{"formula": "Sn6Ni4Y", "sg": "I-42m, #121", "case": "(001) facet, 9.3 Å film", "xc": "r²SCAN", "surface energy σ [J m-2]": 0.59}
{"formula": "NiCuSn2", "sg": "P-3m1", "case": "(11-20) surface, 8.0 Å film", "xc": "r²SCAN", "surface energy σ [J m-2]": 1.20}
{"formula": "AgSbS2", "sg": "P2/c, #13", "case": "(001) facet, 16.2 Å film", "xc": "HSE06", "surface energy σ [J m-2]": 0.12}
{"formula": "Rh5Ta4", "sg": "I4/mmm, #139", "case": "(100) facet, 4.2 Å film", "xc": "PBEsol", "surface energy σ [J m-2]": 3.09}